1. triclinic Ni₂Zr₂P₃ (P1̄), substitutional platinum on the nickel site (site 1 of 2), substitution level 1/8: DFT-LDA density of states within about 0.4 eV of the Fermi level 0.459 states/eV per atom
2. tetragonal MoNb₂Si₂ (P4/mbm): vdW-DF density of states within about 0.4 eV of the Fermi level 0.640 states/eV per atom
3. hexagonal Pd₂Si (P6̄2m), substitutional aluminum on the palladium site (11-fold site), 8.33% Al substitution: AM05 density of states within about 0.4 eV of the Fermi level 0.240 states/eV per atom
4. tetragonal Sc₅As₄Se (I4/m): HSE06 hybrid DFT density of states within about 0.4 eV of the Fermi level 0.202 states/eV per atom
5. L12 Al₃Ti: DFT-LDA density of states within about 0.4 eV of the Fermi level 0.574 states/eV per atom
6. orthorhombic PtTaTe₅ (Cmcm): r²SCAN+rVV10 density of states within about 0.4 eV of the Fermi level 0.250 states/eV per atom
7. Sr4ZnIn (P4/mmm), neutral Sr vacancy (13-fold site), 24-atom cell: DFT (PBEsol) density of states within about 0.4 eV of the Fermi level 0.894 states/eV per atom
8. monoclinic SnTi₂TaS₈ (C2/m): rVV10 density of states within about 0.4 eV of the Fermi level 0.413 states/eV per atom
9. Sr10Si10O (C2/m), neutral Si vacancy (6-fold site), 42-atom cell: HSE06 hybrid DFT density of states within about 0.4 eV of the Fermi level 0.227 states/eV per atom
10. cubic Al₃Fe₂Si (Fd3̄m), substitutional gallium on the aluminum site, substitution level 1/12: optB86b-vdW density of states within about 0.4 eV of the Fermi level 0.587 states/eV per atom
11. monoclinic SnVS₄ (P2₁/c), neutral vanadium vacancy defect, supercell of 24 atoms: HSE06 hybrid DFT density of states within about 0.4 eV of the Fermi level 0.239 states/eV per atom, spin polarisation near the Fermi level -4.93 %, net spin moment of the cell 2.942 μB, largest spin moment on one atom 1.962 μB
12. Y2RuIr3Si4 (C222), Al substituting for Si (site 2 of 3), 1 in 12: r²SCAN+SOC density of states within about 0.4 eV of the Fermi level 0.460 states/eV per atom
13. SnSi3 (P3m1), As substituting for Si (site 3 of 9), 1 in 27: DFT-LDA density of states within about 0.4 eV of the Fermi level 0.188 states/eV per atom
14. rhombohedral Sn₃CuAu₃ (R3̄): HSE06 hybrid DFT density of states within about 0.4 eV of the Fermi level 0.290 states/eV per atom
15. rhombohedral AuPt₂Sr₄ (R3̄m): DFT-LDA density of states within about 0.4 eV of the Fermi level 0.529 states/eV per atom
16. orthorhombic Sn₄Cu₃Au₄Ni (Pmmm): HSE06 hybrid DFT density of states within about 0.4 eV of the Fermi level 0.285 states/eV per atom